First-principles data

| Compound | Symmetry | Case | Theory | Remark | Result |
|---|---|---|---|---|---|
| Th4AgHg | I422 | (001) surface | r2SCAN+rVV10 | - | surface energy per unit area 1.3 J/m^2 |
| TaNi2Be(10-12) surface | P6_3/mmc, no. 194 | spin polarisation off | DFT (PBEsol) | - | surface energy per unit area 2.8 J/m^2 |
| NaAc5Se8 | I-4, no. 82 | - | r2SCAN+rVV10 | - | shear modulus G 31 GPa; Young's modulus (Y) 78 GPa |
| Hf7SnO16 | P1, no. 1 | - | DFT (r2SCAN) | - | mass density 9.70 g/cm³; decomposition energy ΔE_d (compound minus competing phases) 21 meV/atom; cohesive energy of the solid 7.42 eV atom⁻¹ |
| calcite-type InBO3 | R-3c | - | a search for surface states (r2SCAN) | - | calculated combined extension of occupied and unoccupied surface states into the gap 0.72 eV; calculated extent of occupied surface states into the band gap 0.56 eV; calculated intrusion of empty surface bands into the bulk gap 0.16 eV |
| Hf2S3(001) surface | Fddd, no. 70 | slab: large | the study of adsorption in BEEF-vdW (on RPBE's structures) | - | BEEF-vdW ensemble uncertainty in the H adsorption energy 0.18 eV |
| ThRu2P2(113) surface | Pnma, no. 62 | - | DFT (r2SCAN) | - | surface energy per unit area 1.6 J/m^2 |
| ScTaFe2 | Fm-3m, no. 225 | - | DFT (r2SCAN) | - | maximum magnetic moment on an individual atom 1.09 Bohr magnetons; magnetization 0.00 T; unsigned degree of spin polarisation at E_F 0.00 %; energy change from FM to the most stable non-FM ordering -6 meV per magnetic atom |
| Ho3N2 | P-3m1, no. 164 | - | r2SCAN+D4 | - | bulk modulus 112 GPa |
| ScZrFe2RuAl | Cmc2_1, no. 36 | - | DFT (r2SCAN) | - | formation energy per atom -0.4 eV atom⁻¹ |
| Al23O7 | P3m1, no. 156 | - | r2SCAN+rVV10 | - | mass density 3.08 g/cm³; decomposition energy ΔE_d (compound minus competing phases) 82 meV/atom; cohesive energy of the solid 4.76 eV atom⁻¹; DOS at E_F 0.21 per eV per atom |
| β-ZnP2 | P21/c | Si on P's site | the study of a defect (r2SCAN, along one configuration coordinate) | - | defect electron-phonon coupling strength (Huang-Rhys S) 4.0; width of the acceptor-related luminescence band at room temperature 0.21 eV |
| Sc3InS6 | R3, no. 146 | - | DFT (r2SCAN) | - | mass density 3.42 g/cm³; decomposition energy ΔE_d (compound minus competing phases) 45 meV/atom; cohesive energy of the solid 5.02 eV atom⁻¹ |
| RbCaCl3 | Pnma | (010) surface, another cut | r2SCAN+rVV10 | - | surface energy per unit area 0.5 J/m^2 |
| TaPd10Cu4 | Immm | - | DFT (r2SCAN) | - | formation energy per atom -0.2 eV atom⁻¹ |
| Mg2TlSn2As5(100) surface | P-4, no. 81 | - | r2SCAN+rVV10 | - | surface energy per unit area 0.8 J/m^2 |
| Mo24Se31(001) surface | P-1, no. 2 | - | DFT (r2SCAN) | - | r2SCAN molecular adsorption energy of NH3 -1.31 eV |
| LiIn5Se8 | P4332 | - | r2SCAN+rVV10 | - | magnetic moment 0.0 μ_B/atom |
| BiO | R-3m | - | hybrid DFT (HSE06) | - | calculated bandgap 0.1 eV |
| Sr17In2Sn17O36 | Pm, no. 6 | - | HSE06+D3 | - | calculated SOC-corrected band gap 0.55 eV; mass density 5.06 g/cm³; decomposition energy ΔE_d (compound minus competing phases) 236 meV/atom |
| V2Mn3As3 | P63/mcm | (0001) surface | r2SCAN+rVV10 | - | WF 4.0 eV |
| NaInS2 | R-3m | (10-14) surface, against: water | band alignment (HSE06, as a correction to r2SCAN+rVV10) | - | HER driving force of conduction-band electrons at pH 7 from HSE06 0.88 eV; depth of the valence band edge below the water oxidation level at pH 7 with the HSE06 hybrid functional 0.78 eV; HSE06 limiting driving force for water splitting at pH 7 on the most stable surface 0.78 eV |
| delta-Pd2Al3 | P-3m1 | - | r2SCAN+rVV10 | - | shear modulus G 75 GPa; Young's modulus (Y) 193 GPa |
| CdV2O4(OH)2 | Pnma | - | DFT (r2SCAN) | - | bulk modulus 86 GPa |
| SrMn4(PO4)6 | R-3, no. 148 | - | r2SCAN+U | - | calculated direct gap E_g^dir 2.00 eV |
| Mn2SbAs | P-6m2, no. 187 | - | DFT (r2SCAN) | - | mean atomic volume 20 Å3/atom |
| Sr2Ni2GeP | Cmc2_1, no. 36 | - | DFT (r2SCAN) | - | bulk modulus 71 GPa |
| Y3Zr2Sn2Sb(100) surface | Cmcm, no. 63 | - | DFT (r2SCAN) | on the Y side of (100), next to Y and Zr | E_FS(CH4 dissociation, adjacent fragments, r²SCAN) -0.90 eV |
| Sr5Ru3H16 | R3m, no. 160 | neutral Ru vacancy, in the ruthenium-rich limit | DFT (r2SCAN) | - | defect formation enthalpy ΔH_f 0.2 eV |
| Ca2Sc3Ge3 | P63/mcm | - | DFT (r2SCAN) | - | shear modulus G 49 GPa; Young's modulus (Y) 118 GPa |
| WIr2 | Pnma, no. 62 | - | DFT (r2SCAN) | - | formation energy per atom -0.4 eV atom⁻¹ |
| Rb2Mg7Mo12O32 | P3m1, no. 156 | - | DFT (r2SCAN) | - | elongation of the equilibrium crystal shape 1; flatness of the Wulff construction 4.12; relative area of the most exposed facet family in the Wulff construction 65 %; mean surface energy of the equilibrium morphology 0.73 J/m^2; 5 nm particle formation energy -2.253 eV atom⁻¹; Wulff crystal sphericity 0.68 |